LAK on r2SCAN geometries predicts that a Ga atom (bonded to 4 O; 3.85 Å from the defect) at an O vacancy holding one H (charge -1; as H on metal; the missing O was bonded to 2 In and 1 Ga; nearest metals Ga at 1.5 Å, In at 1.8 Å, In at 2.3 Å, Zn at 3.1 Å and Zn at 3.2 Å) in melt-quenched amorphous InGaZnO4 (quench rate 3 K/ps) (remark: such values missed their lab check; a learned potential made the glass; it may ionize in a larger cell; metals trap two of the electrons, and in HSE06 such forms are almost never as stable as charge +1) has a ⁷¹Ga quadrupolar coupling constant C_Q of 23.2 MHz.